At the DFT (LDA) level, YCrPd6 in P4/mmm (remark: not the ground state) shows an elastic tensor component C13 of 150.7 GPa, an elastic tensor component C33 of 246.7 GPa, an elastic tensor component C44 of 93.94 GPa, a largest atomic spin magnetic moment of 2.459 μB, an E_MAE (easy axis > 0) of -0.017 meV atom⁻¹ and a magnetocrystalline anisotropy constant K (K > 0 for an easy axis) of -0.179 MJ/m³.

At the HISS level, HfFe2Al in Fm-3m, #225 shows a density of states within about 0.2 eV of the Fermi energy of 0.429 states/eV per atom, an electron spin polarization in an energy window around E_F of -99.20 % and a largest atomic spin magnetic moment of 0.699 μB.

According to SOGGA11, Lu2Rh5B4 in Fmmm, #69 has a formation enthalpy of -0.8 eV/atom.

At the DFT-r2SCAN level, TlCaSbCl6 in P312, #149 (same cell size and shape as CsCaSbCl6) shows an electron band mass of 1.35 m0.

At the DFT-r2SCAN level, Ru2Hf2C3 in C2/m, #12 ([001] axis strained uniaxially by +1.5%) shows a volume of 13 Å^3/atom.

At the EAM (force field) level, NiCu2 in C2/m, #12 (external pressure of 16 GPa) shows a volume of 11 Å^3/atom.

At the SevenNet-0 (machine-learned potential) level, Ba2RhPdSn4 in Amm2, #38 ((100) biaxial strain, ε = +1.5%) shows a strain energy per atom of 1.337 meV atom⁻¹ and a direction-averaged in-plane stress σ_ip (positive for tension) of 0.521 GPa.

At the SevenNet-l3i5 (machine-learned potential) level, PdCu4Ag in F-43m shows a volume of 14 Å^3/atom.

At the MACE-MPA-0 (machine-learned potential) level, BaZn2Bi2 in I4/mmm, #139 ([110] axis strained uniaxially by +0.5%) shows a strain energy per atom of 0.042 meV atom⁻¹ and a uniaxial stress (tension positive) of 0.092 GPa.

According to DFT-PBEsol, MgBe3Se4 in P-43m has an elastic tensor component C44 of 42.19 GPa, a Hill-averaged Poisson ratio of 0.288, a v_L (polycrystal) of 5.373 km/s, a polycrystalline shear wave velocity of 2.932 km/s and a θ_D^el of 364.1 K.

According to PET-OMat-S (machine-learned potential), Sc4Ir3 in R-3m, #166 ([11-20] axis strained uniaxially by +1%) has a strain energy per atom of 0.668 meV atom⁻¹ and a uniaxial stress (tension positive) of 1.123 GPa.

According to DFT-r2SCAN, Li2NiIn in F-43m, #216 has a lowest ω_opt(Γ) (< 0 if imaginary) of 154.1 1/cm.

According to DFT-PBEsol, Ca2BiPO6 in Cmc2_1, #36 has a volume of 14 Å^3/atom.

According to GFN1-xTB (tight binding), SnSi2 in Pmna (+1% uniaxial strain along [010]) has a volume of 25 Å^3/atom.

At the DFT-r2SCAN level, silver aluminum telluride (AgAlTe2) in Amm2, #38 shows a density of states within about 0.4 eV of the Fermi energy of 0.148 states/eV per atom and a ΔE relative to the I-42d configuration of 112.4 meV atom⁻¹.

At the DFT-PBEsol level, Be2Zn5S7 in R3m, #160 shows a computed minimum direct band gap of 2.497 eV.